An O atom (bonded to 1 In and 2 Ga; 3.60 Å from the defect) at interstitial H (charge +1; as a hydroxyl; nearest metals Ga at 2.4 Å, Ga at 2.5 Å, In at 2.5 Å, Ga at 2.6 Å and In at 2.8 Å) in In-Ga-O in the amorphous phase (In:Ga at. ratio 1:2) was studied in r2SCAN (remark: such values missed their lab check; a learned potential made the glass), where its ¹⁷O QCC (C_Q) equals 5.12 MHz and its asymmetry parameter η of the electric field gradient tensor equals 0.29.
The point defect Co(Si) in Si2N2O (Cmc21, no. 36) (charge +1, spin 3, about C1 symmetry, nucleus: Co with 1 O at 1.74 Å and 3 N at 1.80 to 1.91 Å, part of the defect and with the most spin) was studied in PBEsol on HSE06 geometries (remark: transition-metal guests' couplings missed their lab check; not a gapped ground state in this method; the orbital term is left out, and may be large), where its ⁵⁹Co Fermi contact coupling constant equals -72.0 MHz and its axial hyperfine interaction constant b for Co-59 (A∥ = a + 2b) equals 5.25 MHz.
Ni on Al's site in α-Al2O3 (R-3c) (net spin 0 μB at charge +1 and 1 μB at charge 0) was studied in HISS (remark: such values missed their lab check), where its vertical emission energy for recombination of a conduction band electron with the defect in charge state +1 equals 6.43 eV, its vertical photoionization energy for electron emission from charge state 0 equals 9.00 eV, its vertical PL energy, valence band hole captured by the defect at q = 0 equals 0.44 eV and its vertical photoionisation energy for hole release from charge state +1 equals 3.02 eV.
An In atom (bonded to 6 O at 2.11 to 2.27 Å) (the lower in coupling of 2 such) in In-Zn-O in the amorphous phase (In:Zn at. ratio 1:2) (pristine, quenched model 3) was studied in r2SCAN with semicore states (remark: such values missed their lab check, which had only other elements; a learned potential made the glass; the sign means little, as η is near 1), where its indium-115 quadrupolar coupling C_Q equals 55 MHz.
Within rev-vdW-DF2, Sc(Me-amd)3 adsorbed on Al/Sc-terminated Al3Sc(111) precovered with 2.0 Me-amd per nm² (2.03 nm² cell, Me-amd: N,N'-dimethylacetamidinate) is found to have a r_max(Sc–N), adsorbate-internal bonds of 2.22 angstrom, a r_max(C–N), adsorbate-internal bonds of 1.45 angstrom, a r_max(Sc–C), adsorbate-internal bonds of 2.63 angstrom and a carbon–carbon bond length in the adsorbate of 1.51 angstrom.
Within RPBE on r2SCAN+rVV10 geometries, a shorted capacitor of polar (Pca21) ZrO2 (001) between Ti-ended TiN(111) electrodes (8 cation planes thick, rock-salt TiN strained to fit the film, abrupt single-domain model, polarization counted from cubic fluorite, with 1/2 O removed for each outermost cation at its top interface, polarized away from the top interface) (remark: the same calculation in HSE06 missed its lab check) is found to have an electron SBH at the interface on the tail side of the polarization vector of 0.72 eV, an electron Schottky barrier height with polarization pointing toward the interface of 0.55 eV, a hole Schottky barrier height with polarization pointing away from the interface of 3.27 eV and a Schottky barrier for holes ΦBp (P toward the contact) of 3.43 eV.
Within r2SCAN+rVV10, wurtzite Al0.75Sc0.25N with Hf on 6.25% of the cation sites and compensating vacancies on 2.08% of the cation sites ((0001) film at +2% biaxial strain, one quasi-random Al32Sc12Hf3N48 cell, uniform polarization reversal through the layered hexagonal structure) (remark: this method missed its lab check; real films switch at far lower fields) is found to have an Ec,int from the path's maximum slope, forward direction of 12.6 MV/cm and an intrinsic coercive field from max. dE/dP along the path, backward switching of 11.8 MV/cm.
Sc diffusion in bulk fcc Rh was studied in PBEsol (remark: the same calculation in r2SCAN missed its lab check), where its energy of Sc in the substitutional position above its ground-state configuration there equals 0.00 eV and its substitutional scandium–rhodium vacancy pair energy relative to the most stable scandium state there equals 1.92 eV.
Within ωB97X-D3(BJ), the gas-phase oxidative addition IrCp + HCl → IrHCpCl is found to have a Hirshfeld charge of Ir in the first reactant of 0.05 e, a length of the reacting Cl–H bond in the second reactant of 1.28 angstrom, a Mayer bond order of the reacting Cl-H bond in the second reactant of 0.99 and a Cl Hirshfeld charge (reactant 2) of -0.13 e.
Within PBEsol, diffusion of the B interstitial or interstitialcy along the Σ3 (112)[1-10] symmetric tilt grain boundary in diamond-cubic Si (Q = 0) (remark: not checked against measurements) is found to have a migration barrier Em, [1-10] direction of 1.20 eV and a migration barrier Em, [11-1] direction of 1.55 eV.
Within PBEsol ΔSCF on r2SCAN+rVV10 geometries, a Mg atom (bonded to 5 C, and to 2 Ni and Al of the surface) of adsorbed MgCp2 (with a ligand detached from its metal) on bare NiAl(110) surface (coverage 1.08 × 10¹⁴ cm⁻²) (remark: not checked against measurements; partly dissociated, with a bond stretched by over 18%) is found to have a core-level Mg 2p3/2 binding-energy shift (relative to Mg bonded to 10 C in gaseous MgCp2, after adding the adsorbate-free surface's work function) of -1.43 eV.
Within RPBE on r2SCAN+rVV10 geometries, an orthorhombic (Pca2_1) Hf0.5Zr0.5O2(001) ferroelectric capacitor with Ta-terminated TaN(111) electrodes at zero bias (8-cation-plane film, ordered alloy, TaN (rock salt) strained in-plane to the film, abrupt interfaces, single domain, P referenced to cubic fluorite, top interface short of 1/2 O per outermost cation, P pointing toward the top interface) (remark: not checked against measurements; an electrode reconstructed) is found to have a through-thickness electric field in the film (positive along P, negative against it) of -1.9 MV/cm.
Within r2SCAN+rVV10, an isolated Au adatom on Cu(110) under 1.5% biaxial tensile strain (remark: not checked against measurements) is found to have a minimum activation energy for surface diffusion by hopping of 0.396 eV, an activation energy for adatom hopping in the second easiest direction of 1.190 eV and an exchange diffusion barrier with a surface atom of 0.395 eV.
Within harmonic transition-state theory on RPBE//rev-vdW-DF2, the reaction CH3CH2CH3* → CH3CH2CH2* + H* on Al/Cu-terminated θ-CuAl2(101) (remark: the reactant is unbound in this method, so this means little) is found to have a decadic logarithm of the forward rate coefficient in s⁻¹ at 200 °C of -6.5, a decadic logarithm of the forward rate coefficient in s⁻¹ at 300 °C of -3.4 and a decadic logarithm of the forward rate coefficient in s⁻¹ at 400 °C of -1.2.
A surface Si atom (bonded to 2 Si and Ge, and to Cl of the adsorbate; 0.7 Å below the adsorbate-free surface's top heavy atom) beside intact adsorbed HfCl4 on bare Si0.5Ge0.5(100), with buckled dimers (p(2×2)) (coverage 0.82 per nm²) was studied in r2SCAN+rVV10 (remark: one random arrangement of the alloy), where its lower end of the Si–Si bond-length range equals 2.34 angstrom, its longest Si–Si bond equals 2.35 angstrom, its d(Si–Ge) equals 2.47 angstrom and its Si(surface)-Cl(adsorbate) bond distance equals 2.31 angstrom.
Within HSE06, a vacancy of O next to a vacancy of Zn in wurtzite ZnO (P63mc) (net spin 1 μB at charge +1 and 0 μB at charge 0) (remark: such barriers missed their lab check, and real ones can be far lower) is found to have an electron capture barrier Eb (classical, CCD, initial charge state q = +1) of 0.34 eV, a nonradiative electron capture barrier in the Marcus approximation, charge state +1 before capture of 0.69 eV, an Eb,p (classical, CC diagram, q = 0 before capture) of 0.01 eV and a non-radiative hole-capture barrier by Marcus theory, starting from charge state 0 of 0.02 eV.
Within DD-PBE0 on HSE06 geometries, Sr on Al's site in wurtzite AlN (P63mc) (charge +2, spin 3/2, about Cs symmetry, nucleus: Al with 4 N at 1.85 to 1.92 Å, 1.92 Å from the atom with the most spin, mean of 2 alike) (remark: the ground state is unsure) is found to have a quadrupole coupling constant CQ(²⁷Al) of 7.31 MHz and a Voronoi spin population of the atom of -0.005 electrons.
gaseous Mo(CO)5(N2) (name: pentacarbonyl(dinitrogen)molybdenum) was studied in binary-encounter-Bethe (BEB) theory on G0W0 levels//ωB97X-D3(BJ) (remark: not checked against measurements), where its electron-impact ionisation rate coefficient for Maxwellian electrons at kT = 2 eV equals 9.9e-16 m³/s, its electron-impact ionisation rate coefficient for Maxwellian electrons at kT = 3 eV equals 5.8e-15 m³/s, its electron-impact ionisation rate coefficient for Maxwellian electrons at kT = 5 eV equals 3.1e-14 m³/s and its electron-impact ionisation rate coefficient for Maxwellian electrons at kT = 10 eV equals 1.5e-13 m³/s.
Within r2SCAN, an O atom (bonded to 2 Ga and 1 Zn; 3.46 Å from the defect) at interstitial H (charge -1; as a hydroxyl; nearest metals Ga at 2.2 Å, Ga at 2.2 Å, Zn at 2.4 Å, Ga at 2.9 Å and Ga at 3.1 Å) in Ga-Zn-O in the amorphous phase (Ga:Zn at. ratio 2:1) (remark: such values missed their lab check; a learned potential made the glass; metals trap two of the electrons) is found to have a ¹⁷O QCC (C_Q) of 4.75 MHz and an asymmetry parameter η of the electric field gradient tensor of 0.09.
Within one-shot HSE06 on r2SCAN+rVV10 orbitals and geometries, a free-standing (201) film of 12 cation layers cut from antipolar orthorhombic (Pbca) ZrO2 (indexed on a 10.1 × 5.3 × 5.1 Å cell, bare) (remark: not checked against measurements; the k-mesh can miss a band edge) is found to have an ionisation energy (mean of both faces) of 6.83 eV, an electron affinity E_vac − EC (avg. of both sides) of 1.58 eV and a calculated Eg (counting any surface states) of 5.25 eV.
Within LAK on r2SCAN geometries, a Ga atom (bonded to 4 O; 3.41 Å from the defect) at an O vacancy (charge +2; the missing O was bonded to 3 Ga; nearest metals Ga at 2.0 Å, Ga at 2.2 Å, Ga at 2.6 Å, Ga at 3.1 Å and Ga at 3.4 Å) in glassy Ga2O3 (remark: such values missed their lab check; a learned potential made the glass) is found to have a ⁷¹Ga quadrupole coupling C_Q (eQV_zz/h) of 18.6 MHz.
Within r2SCAN ΔSCF on HSE06 geometries, an O atom (bonded to 2 Si at 1.61 to 1.69 Å with an angle of 116°; 3.0 Å from the defect's centre; 0.4 Å into the amorphous SiO2 from the interface) at a Ge dangling bond (backed by two Si and one Ge) (charge -1; 1.0 Å into the Si0.75Ge0.25 from the interface) in a stack of SiO2/relaxed Si0.75Ge0.25(001) (remark: atoms' shifts narrowly missed their lab check; one small model of the interface; the alloy is an ordered stand-in) is found to have a core-level shift (CLS) of O 1s from its mean binding energy inside the pristine (defect-free) amorphous SiO2 of -1.97 eV.
wurtzite-phase Al0.67Sc0.33N in which 2.08% of the anions are replaced by carbon and 2.08% by oxygen (unstressed, one Al32Sc16CN46O SQS, uniform polarity inversion across the flat-layer hexagonal state) was studied in PBEsol (remark: not checked against measurements), where its ferroelectric switching barrier equals 52.7 meV per formula unit, its E_reversed − E_initial (dopants fixed in place) equals 8.8 meV per formula unit and its spontaneous polarization Ps (half the switched charge along c) equals 104.8 μC cm⁻².
a free pair of neutral rhenium and iridium atoms (energies in the center-of-mass system, collision at zero impact parameter, lowest state found) was studied in scalar-relativistic ωB97M-V (remark: not checked against measurements; lacks spin-orbit coupling, which matters here), where its minimum interatomic separation R_min in a collision at 1 eV equals 1.814 angstrom, its minimum interatomic separation R_min in a collision at 3 eV equals 1.741 angstrom, its minimum interatomic separation R_min in a collision at 10 eV equals 1.608 angstrom, its minimum interatomic separation R_min in a collision at 30 eV equals 1.436 angstrom and its minimum interatomic separation R_min in a collision at 100 eV equals 1.213 angstrom.
Within HSE06, H_i defect in amorphous In-Sn oxide, cation ratio In:Sn = 9:1 (sample #2 (153 atoms), Fermi level at the CBM, relative to ½H2) (remark: a learned potential made the glass; not checked against measurements; the trap may ionise in a larger cell) is found to have a most-stable-site formation energy (charge -1, OH plus two adjacent trapped electrons) of 0.61 eV.
Within r2SCAN+rVV10, the etch step (*Ge)3GeH + H(g) → (*Ge)2GeH2 + *Ge• (H• breaking the Ge-Ge back bond) on (111)-oriented germanium in which every top surface atom carries one H atom (A_cell = 1.25 nm²) (remark: its k-points omit Γ, so the gap may be too wide) is found to have a slab HOMO energy vs. vacuum before the reaction step of -4.69 eV and an E_LUMO − E_vac of the slab before reaction of -3.21 eV.
The point defect In(Zr) in ZrSi2 (Cmcm, no. 63) was studied in r2SCAN (remark: not checked against measurements), where its In impurity formation energy, referenced to bulk In and bulk Zr equals 5.20 eV.
Si–Si bond rupture in aqueous medium with OH⁻ as the etching species (silicon represented by the cluster Si(SiH3)2(OH)–SiH3) (2 extra explicit H2O, [etchant] = 1 M, associative pathway) was studied in r2SCAN-D4/SMD//B3LYP-D4 (remark: this method missed its lab check; the change with temperature is unreliable), where its log10 of the pseudo-first-order Eyring rate constant per bond in s⁻¹ at 80 °C and 1 mol/L etchant equals 3.7.
Interstitial N in HfZrO4 (Pc) (net spin 0 μB at charge +3 and 1 μB at charge +2, in a metastable form at charge +3) was studied in r2SCAN (remark: a lower electronic state was found; such values missed their lab check), where its lattice relaxation energy in charge state +3, starting from the relaxed structure of charge state +2 equals 1.13 eV, its Huang–Rhys S of the final charge state +3 after a vertical transition at the geometry of charge state +2 equals 27, its effective phonon frequency ħΩ for charge state +3 in the +3/+2 configuration coordinate diagram equals 36 meV, its lattice relaxation energy in charge state +2, starting from the relaxed structure of charge state +3 equals 1.28 eV, its Huang–Rhys S of the final charge state +2 after a vertical transition at the geometry of charge state +3 equals 28 and its effective phonon frequency ħΩ for charge state +2 in the +3/+2 configuration coordinate diagram equals 40 meV.
Ru (Fm-3m, no. 225) (under (001)[100] shear, all other stress components relaxed) was studied in r2SCAN (remark: past the first instability in r2SCAN), where its stiffness of the softest long-wavelength acoustic mode at a shear strain of 7% equals 101.8 GPa, its stiffness of the softest long-wavelength acoustic mode at a shear strain of 14% equals 86.1 GPa and its stiffness of the softest long-wavelength acoustic mode at a shear strain of 21% equals 19.4 GPa.
the reaction CH3CH2I* → CH2CH2I* + H* on Mo(110) precovered with 2.9 (CH3)3CN per nm² (1.75 nm² cell) was studied in RPBE//rev-vdW-DF2 (remark: the barrier may be too high, as the path starts above the reactants' lowest state; the path may rise further; only an estimate, as no saddle converged; further bonds break past the saddle; the reactant is unbound in this method, so this means little), where its forward activation barrier from the adsorbed reactant equals 1.26 eV.
Ni/Si-terminated NiSi(111) precovered with 1.9 (EtCp) per nm², with SiHCl2 adsorbed (slab cell with a surface area of 1.54 nm²) was studied in RPBE//rev-vdW-DF2 (remark: the same calculation in rev-vdW-DF2 missed its lab check on clean surfaces; the clean surface's cell may differ in width), where its change in adsorbate binding energy from the clean surface (positive = weakened, negative = strengthened) equals 0.03 eV.